Compound & Symmetry & System & Method & Formation energy E$_{f}$ [eV] \\
\hline
RuNiCu$_{9}$Al & P3m1 & neutral copper vacancy (VCu) (next to 3 Al, 10 Cu and 1 Ru), 36-atom cell, from the pure elements & DFT (r2SCAN) & 0.8 \\